- gas-phase oxidative addition WCp2 + GeH4 → WH(GeH3)Cp2: ωB97X-D3(BJ) internuclear distance R(Ge-H) of the ruptured bond in the reaction product 2.61 Å, Mayer bond order between the formerly bonded Ge and H atoms in the product 0.00, product W-Ge bond length (bond formed by the reaction) 2.58 Å, Mayer bond order of the new W-Ge bond in the product 0.94, product W-H bond length (bond formed by the reaction) 1.70 Å, Mayer bond order of the new W-H bond in the product 0.86